{"formula": "SiH₄* → SiH₃* + H* on Ni/Si-terminated NiSi(111) with 1.7 preadsorbed CH₂CHCH₂ per nm²", "case": "simulation cell of 1.16 nm² in the surface plane", "xc": "harmonic transition-state theory on optB88-vdW//rev-vdW-DF2", "remark": "the same calculation in rev-vdW-DF2 missed its lab check on clean surfaces' barriers", "log10 of the backward rate constant in s⁻¹ (300 °C, per site at unit coverages)": -0.4, "log10 of the reaction probability per collision from the gas (300 °C, if the layer doesn't block it)": -2.5}